Relaxed structures from a DFT study of interstitial Zn at the Ga core of the Frank partial of vacancy type in GaAs (F-43m)

They can include metastable forms and reference structures, such as a clean host or a free molecule. Learned potentials proposed many of the starting structures, and made any amorphous part.

The defect in the dipole's cell (As308Ga308Zn, charge +2), relaxed in r2SCAN:
617
Lattice="21.3215 -21.2769 -1.8854 20.0624 21.2769 1.9412 0 0 16.0337" pbc="T T T"
As 23.97 -11.876 0.049
Ga 26.288 -11.049 0.028
As 26.29 -8.588 0.032
Ga 28.538 -7.632 0.009
As 33.082 -7.472 0.041
Ga 7.866 -6.64 0.043
As 28.514 -5.217 0.02
Ga 24.005 -4.547 0.043
As 7.916 -4.172 0.032
Ga 30.564 -3.912 0.029
Ga 10.279 -3.619 -0.032
Ga 3.358 -2.956 0.03
As 24.097 -2.11 0.039
As 3.5 -0.472 0.043
As 37.719 -0.353 0.048
As 19.112 -18.339 0.091
Ga 21.502 -17.577 0.094
As 21.586 -15.115 0.072
Ga 23.944 -14.34 0.059
Ga 16.954 -14.093 0.077
As 17.004 -11.631 0.07
Ga 19.351 -10.946 0.064
Ga 12.431 -10.399 0.077
As 19.38 -8.497 0.062
As 12.447 -7.947 0.089
Ga 21.701 -7.754 0.052
Ga 14.815 -7.389 0.059
Ga 35.283 -6.271 0.053
As 21.707 -5.307 0.052
As 14.847 -4.958 0.061
Ga 17.19 -4.327 0.066
As 35.293 -3.739 0.057
Ga 37.653 -2.85 0.057
As 17.237 -1.909 0.091
Ga 29.556 -1.717 0.126
Ga 19.545 -1.168 0.073
Ga 26.338 -1.186 0.067
Ga 12.698 -0.595 0.094
Ga 14.949 2.117 0.216
As 12.596 1.736 0.872
Ga 9.472 7.558 1.784
As 7.359 6.179 1.937
As 14.091 7.652 1.921
As 9.534 10.019 1.876
As 16.308 11.024 1.949
Ga 11.688 11.313 1.916
Ga 27.461 -14.297 2.034
As 27.473 -11.793 2.039
Ga 29.686 -10.638 2.015
As 29.763 -8.169 2.031
Ga 25.149 -7.777 2.039
Ga 31.893 -6.804 2.04
As 25.148 -5.322 2.041
Ga 27.405 -4.412 2.026
As 31.896 -4.281 2.04
As 4.507 -3.835 2.032
Ga 6.896 -3.168 2.034
Ga 34.062 -2.938 2.047
As 27.723 -1.969 2.03
Ga 22.984 -1.242 2.047
As 7.174 -0.655 2.023
As 34.074 -0.301 2.041
Ga 4.816 0.316 2.021
Ga 31.906 1.018 2.03
As 22.976 1.184 2.044
Ga 25.268 1.982 2.032
As 4.97 2.817 2.01
As 32.166 3.492 2.021
Ga 7.377 3.601 2.017
Ga 34.554 4.048 2.024
As 25.29 4.381 2.023
As 18.53 4.527 2.043
Ga 27.634 4.94 2.02
Ga 20.814 5.311 2.025
As 34.657 6.528 2.013
As 27.723 7.368 2.005
As 20.84 7.748 1.992
Ga 30.1 7.874 2.007
Ga 23.152 8.488 1.996
Ga 16.335 8.582 1.962
As 30.125 10.326 1.999
As 23.185 10.928 1.982
Ga 25.525 11.608 1.988
Ga 18.613 11.866 1.964
As 25.563 14.053 1.978
As 18.64 14.322 1.955
Ga 20.98 15.105 1.966
As 21.049 17.564 1.959
As 22.684 -18.406 2.102
Ga 17.952 -17.482 2.093
As 25.12 -15.149 2.067
As 18.067 -15.006 2.08
Ga 20.43 -14.274 2.077
As 20.481 -11.812 2.068
As 13.549 -11.331 2.071
Ga 22.817 -11.047 2.056
Ga 15.902 -10.712 2.073
As 22.84 -8.588 2.053
As 15.924 -8.264 2.074
As 8.959 -7.567 2.055
Ga 18.27 -7.621 2.067
Ga 11.308 -6.963 2.064
As 18.294 -5.185 2.071
As 11.324 -4.481 2.07
Ga 20.605 -4.452 2.059
Ga 13.732 -4.115 2.066
As 20.683 -2.016 2.061
As 13.7 -1.72 2.075
Ga 16.073 -1.074 2.08
Ga 38.961 0.46 2.051
As 16.25 1.316 2.092
Ga 18.513 2.099 2.061
Ga 13.99 5.258 2.124
As 11.568 4.74 2.535
As 12.741 1.496 3.386
As 10.848 6.878 3.662
Ga 29.556 -1.715 3.931
Ga 12.898 8.267 3.905
As 12.898 10.699 3.923
As 15.156 14.245 3.943
As 17.511 17.598 3.948
As 19.973 20.877 3.949
Ga 26.276 -11.048 4.044
As 26.282 -8.585 4.046
As 12.449 -7.937 4.045
Ga 28.514 -7.599 4.026
As 33.087 -7.485 4.033
As 28.501 -5.194 4.039
Ga 24.009 -4.549 4.047
Ga 30.563 -3.909 4.047
As 35.293 -3.74 4.042
Ga 3.359 -2.959 4.028
Ga 26.341 -1.193 4.003
As 3.505 -0.476 4
Ga 1.17 0.398 3.995
As 30.522 0.501 4.023
Ga 35.379 0.53 4.028
As 26.387 1.176 4.039
Ga 21.844 2.029 4.048
Ga 15.035 2.112 4.027
As 8.553 2.61 4.045
As 35.626 3.056 4.029
Ga 3.754 3.65 3.996
As 28.734 4.131 4.043
As 21.905 4.46 4.036
Ga 31.118 4.499 4.027
Ga 24.206 5.207 4.044
Ga 17.424 5.349 4.045
As 31.214 6.949 4.017
Ga 33.579 7.49 4.018
As 24.266 7.632 4.002
As 17.435 7.781 3.986
Ga 26.605 8.283 3.987
Ga 19.73 8.589 3.998
As 26.641 10.713 3.987
As 19.747 11.037 3.975
Ga 29.014 11.253 4.001
Ga 15.134 11.764 3.952
Ga 22.073 11.8 3.983
As 22.121 14.255 3.973
Ga 24.475 14.969 3.983
Ga 17.473 15.128 3.956
Ga 19.881 18.4 3.958
As 19.115 -18.34 4.101
Ga 21.504 -17.58 4.106
As 21.584 -15.118 4.084
Ga 23.941 -14.344 4.074
Ga 16.952 -14.101 4.082
As 23.962 -11.878 4.063
As 17.003 -11.638 4.075
Ga 19.35 -10.949 4.072
Ga 12.437 -10.388 4.06
As 19.381 -8.499 4.069
Ga 21.703 -7.757 4.059
Ga 14.813 -7.369 4.084
Ga 7.858 -6.636 4.059
Ga 35.284 -6.273 4.055
As 21.71 -5.31 4.06
As 14.838 -4.934 4.094
Ga 17.186 -4.324 4.076
As 7.901 -4.165 4.063
Ga 37.652 -2.849 4.061
As 24.098 -2.112 4.052
As 17.237 -1.906 4.064
Ga 19.544 -1.162 4.051
Ga 12.704 -0.789 4.135
As 37.718 -0.352 4.054
Ga 8.246 0.108 4.148
As 19.552 1.267 4.09
As 15.165 4.505 4.086
Ga 10.268 -3.644 4.176
Ga 11.024 3.088 4.251
As 10.35 -1.225 4.816
Ga 28.605 1.84 4.769
Ga 9.559 7.314 5.786
As 9.599 9.866 5.832
Ga 32.017 0.928 5.94
As 7.348 6.142 5.901
As 13.993 7.522 5.941
Ga 11.688 11.29 5.921
Ga 27.495 -14.318 6.048
As 27.488 -11.809 6.036
Ga 29.716 -10.685 5.956
As 29.775 -8.201 6.001
Ga 31.902 -6.828 6.028
Ga 27.393 -4.398 6.038
As 31.925 -4.307 6.03
As 4.471 -3.85 6.042
Ga 34.091 -2.972 6.048
As 27.674 -1.953 6.026
Ga 22.942 -1.251 6.044
Ga 4.668 0.337 6.03
As 22.93 1.174 6.047
Ga 25.201 1.929 6.038
As 4.954 2.819 6
As 32.161 3.44 6.027
Ga 7.377 3.594 6.018
Ga 34.548 4.036 6.032
As 25.333 4.352 6.027
Ga 27.659 5.074 6.024
Ga 20.797 5.298 6.042
As 34.653 6.518 6.025
As 27.707 7.466 6.012
As 20.852 7.738 5.998
Ga 30.102 7.89 6.015
Ga 16.247 8.514 5.981
Ga 23.161 8.488 6.004
As 30.133 10.339 6.008
As 23.186 10.927 5.99
As 16.283 10.977 5.962
Ga 25.53 11.588 5.997
Ga 18.592 11.843 5.975
As 25.562 14.039 5.99
As 18.63 14.306 5.964
Ga 20.973 15.097 5.972
As 21.047 17.559 5.962
As 22.696 -18.405 6.114
Ga 17.954 -17.48 6.102
As 25.138 -15.15 6.075
As 18.065 -15.005 6.089
Ga 20.427 -14.274 6.086
As 20.478 -11.811 6.077
As 13.536 -11.315 6.078
Ga 22.813 -11.045 6.067
Ga 15.898 -10.729 6.079
As 22.838 -8.586 6.064
As 15.923 -8.286 6.076
Ga 25.145 -7.772 6.051
As 8.973 -7.574 6.061
Ga 18.266 -7.629 6.074
Ga 11.357 -7.092 6.077
As 25.141 -5.318 6.055
As 18.288 -5.194 6.076
As 11.41 -4.666 6.084
Ga 20.599 -4.46 6.065
Ga 13.744 -4.012 6.1
Ga 6.838 -3.169 6.064
As 20.643 -2.026 6.06
As 13.852 -1.568 6.142
Ga 16.198 -1.032 6.086
As 6.924 -0.639 6.084
As 34.148 -0.342 6.051
Ga 38.976 0.458 6.056
As 16.05 1.369 6.133
Ga 18.378 2.113 6.079
As 18.501 4.537 6.069
Ga 13.894 5.073 6.074
As 12.106 3.43 6.383
Ga 28.564 1.851 7.242
As 10.381 -1.19 7.342
Ga 29.678 -1.753 7.547
As 10.706 6.857 7.843
Ga 12.828 8.196 7.937
As 12.874 10.661 7.936
Ga 26.291 -11.044 8.045
As 26.294 -8.58 8.049
Ga 28.545 -7.628 8.021
As 28.532 -5.203 8.024
As 7.916 -4.172 8.049
Ga 30.596 -3.921 8.04
Ga 10.279 -3.619 7.985
Ga 3.358 -2.956 8.047
As 24.052 -2.11 8.045
Ga 26.298 -1.234 8.017
Ga 8.333 0.204 7.964
Ga 1.168 0.4 8.035
As 30.524 0.515 8.021
Ga 35.399 0.534 8.048
As 26.372 1.146 8.032
As 8.585 2.817 8.046
As 35.629 3.056 8.038
Ga 3.774 3.651 8.005
As 28.721 4.126 8.015
As 21.913 4.454 8.039
Ga 31.106 4.487 8.017
Ga 24.212 5.2 8.014
As 31.211 6.939 8.019
Ga 33.573 7.499 8.023
As 24.264 7.626 8.013
As 17.444 7.78 7.982
Ga 26.602 8.28 8.033
Ga 19.736 8.586 7.992
As 26.637 10.709 8.012
As 19.748 11.033 7.981
Ga 29.008 11.25 8.01
Ga 15.111 11.751 7.957
Ga 22.071 11.795 7.991
As 15.147 14.24 7.95
As 22.112 14.248 7.981
Ga 24.461 14.959 7.987
Ga 17.469 15.126 7.963
As 17.511 17.599 7.953
Ga 19.887 18.403 7.964
As 20.002 20.88 7.955
As 19.114 -18.338 8.108
Ga 21.504 -17.576 8.11
As 21.588 -15.114 8.089
Ga 23.946 -14.338 8.076
Ga 16.953 -14.099 8.094
As 23.972 -11.873 8.066
As 17.001 -11.636 8.087
Ga 19.348 -10.95 8.081
Ga 12.429 -10.402 8.094
As 19.377 -8.501 8.079
As 12.445 -7.95 8.106
Ga 21.697 -7.758 8.069
As 33.074 -7.457 8.052
Ga 14.813 -7.391 8.075
Ga 7.865 -6.64 8.06
Ga 35.283 -6.273 8.067
As 21.702 -5.313 8.071
As 14.845 -4.96 8.077
Ga 23.996 -4.543 8.055
Ga 17.189 -4.328 8.082
As 35.296 -3.741 8.063
Ga 37.657 -2.851 8.071
As 17.238 -1.91 8.104
Ga 19.547 -1.17 8.082
Ga 12.7 -0.596 8.111
As 3.499 -0.472 8.059
As 37.729 -0.354 8.063
As 19.558 1.26 8.052
Ga 21.849 2.023 8.054
As 15.107 4.519 8.117
Ga 17.381 5.35 8.079
Ga 14.95 2.116 8.233
Ga 10.729 4.346 8.162
As 12.597 1.736 8.888
Ga 9.472 7.56 9.802
As 14.091 7.652 9.94
As 9.534 10.023 9.893
Ga 11.686 11.323 9.932
Ga 29.687 -10.636 10.032
As 29.763 -8.163 10.047
Ga 27.438 -4.453 10.042
As 4.507 -3.835 10.049
As 27.534 -1.97 10.048
As 7.173 -0.655 10.04
Zn 29.353 -0.387 10.048
Ga 4.816 0.316 10.038
Ga 32.03 1.001 10.046
Ga 25.271 1.96 10.049
As 4.97 2.818 10.027
As 32.159 3.483 10.038
Ga 7.377 3.602 10.035
Ga 34.559 4.04 10.041
As 25.287 4.363 10.039
Ga 27.625 4.938 10.036
Ga 20.816 5.309 10.042
As 7.36 6.18 9.955
As 34.652 6.522 10.03
As 27.72 7.365 10.021
As 20.841 7.746 10.009
Ga 30.097 7.867 10.024
Ga 23.152 8.486 10.013
Ga 16.335 8.582 9.979
As 30.124 10.321 10.016
As 23.185 10.927 9.999
As 16.307 11.025 9.966
Ga 25.524 11.608 10.005
Ga 18.612 11.866 9.981
As 25.563 14.053 9.994
As 18.639 14.322 9.971
Ga 20.98 15.105 9.983
As 21.048 17.565 9.975
As 22.685 -18.406 10.119
Ga 17.957 -17.481 10.111
As 25.12 -15.148 10.083
As 18.068 -15.006 10.098
Ga 20.432 -14.273 10.094
Ga 27.461 -14.296 10.051
As 20.482 -11.811 10.084
As 27.474 -11.791 10.056
As 13.546 -11.336 10.087
Ga 22.819 -11.045 10.073
Ga 15.899 -10.716 10.09
As 22.842 -8.584 10.07
As 15.921 -8.267 10.091
Ga 25.151 -7.769 10.056
As 8.959 -7.567 10.071
Ga 18.267 -7.624 10.084
Ga 11.308 -6.963 10.08
Ga 31.888 -6.795 10.057
As 25.151 -5.306 10.058
As 18.29 -5.188 10.088
As 11.324 -4.481 10.086
Ga 20.6 -4.455 10.076
As 31.901 -4.251 10.056
Ga 13.732 -4.115 10.083
Ga 6.896 -3.168 10.05
Ga 34.087 -2.955 10.064
As 20.668 -2.019 10.078
As 13.704 -1.72 10.091
Ga 22.964 -1.243 10.064
Ga 16.078 -1.076 10.097
As 34.141 -0.326 10.058
Ga 38.966 0.461 10.068
As 22.972 1.181 10.061
As 16.251 1.315 10.109
Ga 18.514 2.096 10.078
As 18.532 4.525 10.06
Ga 13.991 5.258 10.143
As 11.568 4.741 10.553
As 12.742 1.496 11.402
As 10.849 6.879 11.678
Ga 12.897 8.272 11.922
As 12.894 10.707 11.94
Ga 28.521 -7.593 12.047
Ga 3.358 -2.959 12.045
As 3.505 -0.476 12.017
Ga 1.17 0.399 12.013
Ga 15.036 2.111 12.044
Ga 3.755 3.651 12.013
As 31.211 6.937 12.033
Ga 33.577 7.484 12.037
As 24.266 7.627 12.017
As 17.436 7.78 12.003
Ga 26.603 8.283 12.004
Ga 19.73 8.589 12.014
As 26.64 10.713 12.003
As 19.747 11.036 11.992
Ga 29.014 11.252 12.016
Ga 15.133 11.766 11.969
Ga 22.073 11.8 11.999
As 15.154 14.246 11.96
As 22.121 14.255 11.989
Ga 24.474 14.97 12
Ga 17.473 15.128 11.973
As 17.51 17.598 11.965
Ga 19.881 18.401 11.974
As 19.976 20.877 11.966
As 19.115 -18.339 12.12
Ga 21.505 -17.579 12.124
As 21.585 -15.116 12.102
Ga 23.942 -14.342 12.091
Ga 16.952 -14.101 12.1
As 23.964 -11.875 12.08
As 17.002 -11.639 12.092
Ga 26.278 -11.043 12.061
Ga 19.349 -10.95 12.089
Ga 12.437 -10.389 12.076
As 26.286 -8.577 12.063
As 19.379 -8.501 12.086
As 12.449 -7.937 12.061
Ga 21.7 -7.759 12.076
As 33.079 -7.47 12.055
Ga 14.812 -7.37 12.101
Ga 7.858 -6.636 12.075
Ga 35.284 -6.275 12.075
As 21.706 -5.314 12.076
As 28.519 -5.179 12.067
As 14.837 -4.934 12.111
Ga 24.001 -4.545 12.068
Ga 17.185 -4.325 12.093
As 7.901 -4.165 12.08
Ga 30.594 -3.918 12.069
As 35.296 -3.742 12.07
Ga 37.656 -2.85 12.081
As 24.054 -2.112 12.08
As 17.238 -1.907 12.084
Ga 19.546 -1.163 12.075
Ga 26.302 -1.239 12.085
As 37.728 -0.353 12.073
As 30.525 0.516 12.073
Ga 35.399 0.537 12.067
As 26.372 1.142 12.065
As 19.552 1.266 12.109
Ga 21.845 2.026 12.067
As 8.553 2.61 12.062
As 35.629 3.059 12.05
As 28.722 4.12 12.057
As 15.166 4.504 12.103
As 21.905 4.457 12.054
Ga 31.105 4.485 12.056
Ga 24.207 5.201 12.06
Ga 17.425 5.348 12.062
Ga 10.268 -3.643 12.193
Ga 12.706 -0.789 12.151
Ga 8.247 0.108 12.164
Ga 11.025 3.088 12.268
Ga 29.677 -1.749 12.554
As 10.351 -1.225 12.832
Ga 28.564 1.85 12.847
Ga 9.56 7.315 13.803
As 9.6 9.87 13.849
As 7.348 6.142 13.917
Ga 11.685 11.301 13.938
Ga 29.716 -10.684 13.974
As 29.775 -8.201 14.024
Ga 4.668 0.337 14.047
As 4.954 2.819 14.016
Ga 7.377 3.594 14.034
As 25.333 4.353 14.046
Ga 27.659 5.074 14.042
As 34.652 6.518 14.044
As 13.993 7.522 13.955
As 27.707 7.466 14.028
As 20.853 7.738 14.015
Ga 30.102 7.89 14.031
Ga 16.247 8.514 13.997
Ga 23.162 8.488 14.019
As 30.133 10.338 14.023
As 23.186 10.927 14.005
As 16.283 10.978 13.979
Ga 25.53 11.588 14.013
Ga 18.591 11.843 13.992
As 25.562 14.039 14.007
As 18.629 14.307 13.98
Ga 20.972 15.097 13.989
As 21.046 17.559 13.98
As 22.696 -18.405 14.132
Ga 17.949 -17.481 14.12
As 25.138 -15.15 14.092
As 18.064 -15.005 14.107
Ga 20.427 -14.273 14.103
Ga 27.495 -14.318 14.064
As 20.479 -11.811 14.094
As 27.488 -11.809 14.052
As 13.539 -11.311 14.094
Ga 22.813 -11.045 14.084
Ga 15.9 -10.726 14.096
As 22.838 -8.585 14.081
As 15.925 -8.283 14.093
Ga 25.146 -7.772 14.069
As 8.973 -7.573 14.077
Ga 18.268 -7.627 14.091
Ga 11.358 -7.091 14.093
Ga 31.902 -6.828 14.065
As 25.142 -5.317 14.069
As 18.289 -5.193 14.093
As 11.41 -4.665 14.1
Ga 20.6 -4.46 14.082
Ga 27.394 -4.398 14.07
As 31.925 -4.307 14.079
Ga 13.744 -4.011 14.117
As 4.471 -3.85 14.058
Ga 6.838 -3.169 14.081
Ga 34.091 -2.972 14.078
As 20.643 -2.025 14.091
As 27.675 -1.953 14.083
Ga 22.943 -1.25 14.082
Ga 16.199 -1.032 14.105
As 6.924 -0.639 14.101
As 34.149 -0.342 14.064
Ga 38.976 0.459 14.08
As 22.93 1.174 14.071
Ga 25.201 1.93 14.057
Ga 18.378 2.113 14.097
As 32.161 3.44 14.05
Ga 34.548 4.036 14.054
As 18.501 4.537 14.087
Ga 13.893 5.073 14.089
Ga 20.798 5.299 14.059
As 13.852 -1.568 14.16
Ga 32.017 0.929 14.157
As 16.05 1.369 14.151
As 12.107 3.429 14.399
Ga 28.605 1.842 15.32
As 10.38 -1.19 15.358
As 10.706 6.856 15.859
As 12.874 10.661 15.95
Ga 8.333 0.204 15.98
Ga 3.774 3.651 16.022
As 28.733 4.138 16.029
Ga 31.119 4.5 16.046
Ga 24.211 5.206 16.03
As 31.213 6.95 16.035
Ga 33.576 7.505 16.042
As 24.264 7.631 16.029
As 17.444 7.78 15.998
Ga 12.828 8.196 15.951
Ga 19.736 8.587 16.008
As 26.637 10.71 16.029
As 19.748 11.033 15.997
Ga 29.009 11.251 16.026
Ga 15.111 11.751 15.974
Ga 22.072 11.795 16.007
As 15.147 14.24 15.97
As 22.112 14.248 15.997
Ga 24.461 14.959 16.004
Ga 17.469 15.126 15.981
As 17.511 17.599 15.974
Ga 19.887 18.403 15.983
As 20.002 20.88 15.974
Ga 1.168 0.4 16.053
As 30.52 0.501 16.071
Ga 35.38 0.528 16.087
As 26.388 1.182 16.057
As 19.558 1.261 16.071
Ga 21.849 2.026 16.074
As 8.585 2.817 16.062
As 35.626 3.053 16.059
As 15.107 4.52 16.132
As 21.913 4.457 16.057
Ga 17.38 5.351 16.095
Ga 26.603 8.28 16.05
Ga 10.729 4.346 16.177
